Simulation summary

1. TiRh2 intermetallic [Cmmm, orthorhombic], (010)-oriented surface, 11.8 Å film: HISS+SOC calculated bandgap 0.00 eV